Simulation summary

Crystal	Symmetry	Theory	Calculated band gap [eV]
Hf$_3$Se	#63	WC	0.00